First-principles data

reaction Al(EtCp)I2* → Al(EtCp)I* + I* on Al/Ir-terminated IrAl(110); rev-vdW-DF2 (remark: this method missed its lab check; the barrier may be too low, as DFT didn't follow the whole path; the barrier may be far too high, as the path may not begin at the reactant's lowest pose); activation barrier from the adsorbed reactant 0.53 eV; energy of the transition state relative to the gas-phase reactant -3.13 eV
reaction Ru(acac)(CO)2* → Ru(acac)(CO)* + CO* on Al-terminated RuAl(100), acac: acetylacetonate; RPBE//rev-vdW-DF2; activation barrier from the adsorbed reactant 1.59 eV
elementary step NH₂NH* → NH₂N* + H* on the N-terminated (101̄1) surface of ε-phase TaN; r²SCAN+rVV10//rev-vdW-DF2 (remark: the same calculation in rev-vdW-DF2 missed its lab check); activation barrier from the adsorbed reactant 0.91 eV
reaction Sc(cyclo[CCHCHCHCH])(Me-amd)(Cp)* → Sc(Me-amd)(Cp)* + cyclo[CCHCHCHCH]* on Al/Sc-terminated Al3Sc(111), Me-amd: N,N'-dimethylacetamidinate; rev-vdW-DF2 (remark: this method missed its lab check); activation barrier from the adsorbed reactant 0.51 eV
*BBB → *B2 + *B on the Al/Co-terminated CoAl(110) facet; optB88-vdW//rev-vdW-DF2 (remark: the same calculation in rev-vdW-DF2 missed its lab check; the saddle has no imaginary mode on a rigid slab); activation barrier from the adsorbed reactant 1.18 eV
BH₂OH(a) → BH₂(a) + OH(a) on the molybdenum (321) surface; RPBE//rev-vdW-DF2; activation barrier from the adsorbed reactant 0.29 eV; energy of the transition state relative to the gas-phase reactant -0.98 eV
cyclo[CH(CH₂CH₃)CH₂CH₂CH₂CH₂]* → cyclo[C(CH₂CH₃)CH₂CH₂CH₂CH₂]* + H* on Ni-terminated δ-Ni₂Si(100) (axes b < a < c); RPBE//rev-vdW-DF2 (remark: the reactant is unbound in this method, so this means little); activation barrier from the adsorbed reactant 1.25 eV
*TiBr₃ → *TiBr₂ + *Br on the N/Ti-terminated TiN(100) facet; optB88-vdW//rev-vdW-DF2 (remark: the same calculation in rev-vdW-DF2 missed its lab check); activation barrier from the adsorbed reactant 0.69 eV
HCN* → CN* + H* on Ru(101̄5); RPBE//rev-vdW-DF2; activation barrier from the adsorbed reactant 0.30 eV; energy of the transition state relative to the gas-phase reactant -1.46 eV
reaction Cu(hfac)* → Cu* + hfac* on Al-terminated θ-CuAl2(001), hfac: hexafluoroacetylacetonate; optB88-vdW//rev-vdW-DF2 (remark: the same calculation in rev-vdW-DF2 missed its lab check; the surface itself rearranges; an earlier saddle may be higher); activation barrier from the adsorbed reactant 0.19 eV
CCC* dissociation into C2* and C* on Rh(211); r²SCAN+rVV10//rev-vdW-DF2 (remark: the same calculation in rev-vdW-DF2 missed its lab check; the slab's lower magnetic state isn't used); activation barrier from the adsorbed reactant 1.04 eV
the reaction Mo(NH2)I4* → Mo(HI)(NH)I3* on Mo/N-terminated β-Mo2N(001); RPBE//rev-vdW-DF2 (remark: only an estimate, as no saddle converged); activation barrier from the adsorbed reactant 1.54 eV
CH₃NCH₂O* → CH₃NCH₂* + O* on Cu(111); rev-vdW-DF2 (remark: this method missed its lab check); activation barrier from the adsorbed reactant 0.63 eV
reaction CHNH2* → CNH2* + H* on Si-terminated ZrSi2(021) (axes c < a < b); RPBE//rev-vdW-DF2; activation barrier from the adsorbed reactant 1.07 eV
the reaction Al(CH3)3* → Al(CH3)2* + CH3* on Al/Ni-terminated NiAl(110) precovered with 1.2 iPr-amd per nm², 1.64 nm² cell, iPr-amd: N,N'-diisopropylacetamidinate; rev-vdW-DF2 (remark: this method missed its lab check on clean surfaces' barriers; the saddle has no imaginary mode on a rigid slab); activation barrier from the adsorbed reactant 0.14 eV; energy of the transition state relative to the gas-phase reactant -0.38 eV
CH₃NC* → CH₂NC* + H* step on ruthenium/silicon-terminated CsCl-type RuSi(110); r²SCAN+rVV10//rev-vdW-DF2 (remark: the same calculation in rev-vdW-DF2 missed its lab check); activation barrier from the adsorbed reactant 1.35 eV
SiHBr* → SiH* + Br* on the Si-terminated C54-TiSi₂(111) surface; optB88-vdW//rev-vdW-DF2 (remark: the same calculation in rev-vdW-DF2 missed its lab check); activation barrier from the adsorbed reactant 0.49 eV
surface dissociation of adsorbed B2 to 2 adsorbed B atoms on the silicon-terminated (101̄2) facet of NbSi₂; RPBE//rev-vdW-DF2 (remark: the surface itself rearranges; a lower path, on which other bonds change too, may exist); activation barrier from the adsorbed reactant 0.91 eV
the reaction CH3CCH3* → CH3CCH2* + H* on Co/Si-terminated CoSi(100); r²SCAN+rVV10//rev-vdW-DF2 (remark: the same calculation in rev-vdW-DF2 missed its lab check; the slab's lower magnetic state isn't used); activation barrier from the adsorbed reactant 0.27 eV
the reaction AlHF* → AlH* + F* on Al/Rh-terminated RhAl(110); optB88-vdW//rev-vdW-DF2 (remark: the same calculation in rev-vdW-DF2 missed its lab check; a bond is so stretched that an adsorbate may be little more than its pieces); activation barrier from the adsorbed reactant 1.27 eV
dissociation of cyclo[CH₂CHCHCHCH₂CHCHCH]* into cyclo[CH₂CHCHCHCHCHCHCH]* and H* on the Si-terminated PtSi(011) surface (axes b < a < c); RPBE//rev-vdW-DF2; activation barrier from the adsorbed reactant 0.74 eV
reaction Co(iPr-amd)* → Co* + iPr-amd* on Co/Si-terminated CoSi2(110), iPr-amd: N,N'-diisopropylacetamidinate; RPBE//rev-vdW-DF2; activation barrier from the adsorbed reactant 0.56 eV
SiI* dissociation to I* + Si* over Si-terminated Mo₃Si(110); rev-vdW-DF2 (remark: this method missed its lab check; the saddle has no imaginary mode on a rigid slab; the saddle is mainly another motion than the bond's breaking); activation barrier from the adsorbed reactant 0.15 eV
the reaction CH2C* → CHC* + H* on Si-terminated NiSi2(111); optB88-vdW//rev-vdW-DF2 (remark: the same calculation in rev-vdW-DF2 missed its lab check); activation barrier from the adsorbed reactant 1.45 eV
the reaction Ir(EtCp)(chd)* → Ir(cyclo[CH2CHCHCHCHCH])(EtCp)* + H* on Ir(111) precovered with 7.4 O per nm², 1.61 nm² cell, chd: 1,3-cyclohexadiene; optB88-vdW//rev-vdW-DF2 (remark: the same calculation in rev-vdW-DF2 missed its lab check on clean surfaces' barriers; includes a transfer of charge that depends on the cell, and is probably overstated; an adsorbed state may be short-lived); activation barrier from the adsorbed reactant 0.58 eV
*CH₃N → *CH₃ + *N on TaSi₂(101̄2) (Si-terminated); optB88-vdW//rev-vdW-DF2 (remark: the same calculation in rev-vdW-DF2 missed its lab check; the surface itself rearranges); activation barrier from the adsorbed reactant 1.79 eV
CH₂OH(a) → CH₂(a) + OH(a) on the platinum (111) surface; r²SCAN+rVV10//rev-vdW-DF2 (remark: the same calculation in rev-vdW-DF2 missed its lab check); activation barrier from the adsorbed reactant 1.35 eV
reaction cyclo[CH(Si)CHCHCHCH]* → (Cp)* + Si* on Si-terminated tetragonal MoSi2(112); optB88-vdW//rev-vdW-DF2 (remark: the same calculation in rev-vdW-DF2 missed its lab check); activation barrier from the adsorbed reactant 0.39 eV
the reaction Ir(cyclo[CCHCHCHCH])* → Ir* + cyclo[CCHCHCHCH]* on Si-terminated IrSi(011) (axes b < a < c); optB88-vdW//rev-vdW-DF2 (remark: the same calculation in rev-vdW-DF2 missed its lab check; the saddle has no imaginary mode on a rigid slab); activation barrier from the adsorbed reactant 1.45 eV
*Al(CH₃)₂ClF → *Al(CH₃)₂Cl + *F on Al₃Ti(110) (Al-terminated); optB88-vdW//rev-vdW-DF2 (remark: the same calculation in rev-vdW-DF2 missed its lab check); activation barrier from the adsorbed reactant 1.10 eV
dissociation of adsorbed Al(C₂H₅)(CH₃O) into adsorbed Al(C₂H₅) and CH₃O on the Al-terminated Al₃Ta(110) surface; r²SCAN+rVV10//rev-vdW-DF2 (remark: the same calculation in rev-vdW-DF2 missed its lab check; the saddle has no imaginary mode on a rigid slab; the top lies below the separated reactants or products); activation barrier from the adsorbed reactant 0.62 eV
BHCl* → BCl* + H* on Co(0001); RPBE//rev-vdW-DF2; activation barrier from the adsorbed reactant 0.07 eV